DFT results

α-cristobalite SiO$_{2}$(101) slab bearing 4.9 single silanols (≡Si-OH) per square nanometer of surface, band of the bend of CH bonded to two C and Ru (mixed with the C-C stretch of CH bonded to two C and Ru; the 3rd highest in wavenumber of 6 such; 2 modes per cell) at the reacting site after the step O-H* + RuCpEt(CO)2 → O-Ru(C5H5)(CO)2* + C2H6, 1.6 nm² supercell
functional: GGA-PBEsol
remark: such values missed their lab check in r2SCAN+rVV10; the product may have lower forms
intensity-weighted band centre (harmonic): 1044 cm-1

wurtzite GaN [P63mc], Sc on Ga's site next to interstitial N, charge -1, C1 symmetry, local vibrational mode: the highest of 5, an asymmetric N-N-Ga stretch
functional: RPBE at r2SCAN's lattice
remark: the structure may be metastable in r2SCAN
harmonic wavenumber: 1086 cm-1

baddeleyite-type HfO$_{2}$, defect pair of a Sr dopant on a Hf site and a W dopant on a Hf site, charge -2, spin 1, about C1 symmetry, nucleus: O with 1 W at 1.97 Å, 1 Hf at 2.00 Å and 1 Sr at 2.43 Å, 1.97 Å from the atom with the most spin
functional: DD-PBE0 on HSE06 geometries
isotropic hyperfine interaction with the oxygen-17 nucleus: 0.92 MHz
¹⁷O anisotropic HFCC A$_{aniso}$ (A∥ = A$_{iso}$ + 2A_aniso): -2.77 MHz
C$_{Q}$(¹⁷O): -3.00 MHz
Voronoi spin population of the atom: 0.070 electrons

H-decorated V_N near the interface between SiO$_{2}$ and the polar GaN surfaces, in the GaN, 1.3 Å away from interface 1 with SiO$_{2}$, gallium face (0001)
functional: r²SCAN
remark: one site in one model; the defect moves or rebonds away from this site; includes a wider rearrangement of the stack; the passivant doesn't stay bonded at the defect; not checked against measurements
binding energy of H relative to a free H atom (positive if bound), charge state -1 before and after binding: 1.98 eV

one Cs atom on free-standing single-layer h-BN with a tetravacancy (one N and its three neighbours) having 6 H-terminated rim atoms, one H each
functional: r2SCAN+rVV10
remark: not checked against measurements
penetration barrier through the sheet from the landing site: 2.67 eV

monoclinic As$_{2}$Se$_{3}$ [P2$_{1}$/c], Ar interstitial defect
functional: r2SCAN+rVV10 with HSE06 band edges
remark: the carriers may be the host's own; a lower state may be missing; the guest may have taken a host atom's site
(2+/0) defect level above the top of the valence band: 0.33 eV
(2+/0) defect level below the bottom of the conduction band: 1.66 eV

H interstitial in amorphous In-W-O (In:W = 14:1), 156-atom supercell, sample 2
functional: r²SCAN
remark: a learned potential made the glass; not checked against measurements; the RPA puts such levels lower in energy
thermodynamic transition level (+1/-1) below E$_{C}$ (most favorable site per charge state, only hydride configurations at q = -1): -0.99 eV

an extra Co atom in hydrogenated amorphous silicon carbonitride (SiCN:H) with 21% H, charge +1, Fermi level at mid-gap, mean over cells' lowest sites
functional: HSE06 on r2SCAN geometries
remark: not checked against measurements; the glass is a bond-switching model; the guest binds to a flaw of the glass in some cells; the glass settled further in some cells
solution energy relative to a free cobalt atom: -2.64 eV